Simulation summary

Within r2SCAN, the (100) facet of Ti2HfN2 in Immm (film thickness 7.7 Å) is found to have a mean NN distance of 2.055 Å, a slab thickness d between the centres of the outermost atoms of 6.126 Å and a minimum distance between any two atoms of 2.000 Å.
Within HSE06, TiVCN in R3m is found to have a mean density of states in a window of roughly ±0.4 eV centred on E_F of 0.366 states/eV per atom.
Within PBEsol, Ag3Te in Pm-3m is found to have an atomic volume of 19 Å^3/atom.
Within SOGGA, NiZr6Si5 in Amm2 (middle dopant pair) is found to have a mean density of states in a window of roughly ±0.4 eV centred on E_F of 0.585 states/eV per atom.